{"compound": "Nb₃WC₄", "space_group": "R3̄m", "system": "(112̄0) slab, 4.7 Å slab", "method": "HSE06", "DOS within ~0.2 eV of EF [states/eV per atom]": 0.413}
{"compound": "La₆CO₅", "space_group": "C2/m", "system": "(010) slab, 10.9 Å slab", "method": "r2SCAN", "DOS within ~0.2 eV of EF [states/eV per atom]": 0.606}